1. parallel bilayer of GaSe-type AlS on PtS2 with its upper layer shifted 5/6 of the cell's long diagonal from AbC CaaC stacking, letters read from the bottom, capitals for anions, all layers strained to one lattice, AbC AbbA stacking at 1/3: r2SCAN+rVV10 (remark: not checked against measurements) energy relative to AbC AbbA stacking 41.54 meV per unit cell, interlayer spacing between the facing atomic planes 3.491 Å, electrostatic potential step (vacuum above minus below) 96.2 mV